We ran DFT (r2SCAN) on tetragonal Sc4Bi2O (space group I4/mmm, No. 139) and found that its G-modulus is 40 GPa and its Young's modulus is 102 GPa.
We ran DFT (r2SCAN) on hexagonal MgTi35 (space group P-6m2, No. 187) and found that its G-modulus is 51 GPa and its Young's modulus is 133 GPa.
When rhombohedral Ni3Si4 (space group R-3m, No. 166) is calculated with DFT (r2SCAN), the G-modulus is 69 GPa and the Young's modulus is 183 GPa.
We ran DFT (r2SCAN) on half-Heusler HfCoBi (space group F-43m) and found that its G-modulus is 73 GPa and its Young's modulus is 186 GPa.